Calculated properties

| formula | system | theory | remark | substitution energy [eV] |
|---|---|---|---|---|
| CrB-type yttrium monosilicide | As$_{Si}$, sublattice concentration 1/16 | DFT (LDA) | doubtful: it includes the strain energy of another functional's geometry | -0.56 |